DFT results

Task: estimate the MACE-MPA-0 (machine-learned potential) result for rhombohedral GeMg2O6Si (R3).
Answer: atomic volume 10 Å^3/atom

Q: What does PET-OMAD-S (machine-learned potential) give for trigonal ordered Cd0.5Hg0.5S (P3m1) (-2.4% biaxial strain in the (10-10) plane)?
A: The atomic volume is 25 Å^3/atom.